Calculated properties

When Ni7Pt (Fm-3m) is calculated with DFT-PBEsol, the computed band gap is 0.00 eV.